Computed values

Compound	Symmetry	Case	Method	Remark	Surface energy [J m-2]	lab value
rock-salt sodium fluoride(001) slab	-	11.6 Å thick	LDA	doubtful: it includes the strain energy of another functional's geometry	0.42	-
In	I4/mmm	(001) surface, 6.5 Å film	PBE+D3(BJ)	doubtful: it includes the strain energy of another functional's geometry	0.60	In (I4/mmm): mean surface energy 0.63 J/m² (generally measured just below melting point)
monoclinic In2Sc2YN5(100) slab	C2/m, monoclinic	4.7 Å thick	r²SCAN	-	2.38	-
ScGaAl2P4	P4/mmm	(110) surface, 5.2 Å film	LDA	doubtful: it includes the strain energy of another functional's geometry	0.72	-